Computed values

[RPBE//r2SCAN+rVV10] initially bare 4H-SiC(11-20), after adsorbing 7.5 H per nm², removal of one surface atom as CH4(g), 1.07 nm² cell (remark: not checked against measurements; an upper bound): energy required for removal at the least strongly held site found, any ligands being taken from the surface = 3.48 eV